crystal & space group & theory & computed bandgap energy [eV] \\
\hline
Mg$_5$Be$_{11}$Ga$_2$Te$_{18}$ (magnesium beryllium gallium telluride) & No. 1 & HSEsol & 0.7 \\